First-principles data

monoclinic Sc₄SSeTe₄ (space group Pm) by r²SCAN+D3(BJ) => atomic volume 27.5 Å³ per atom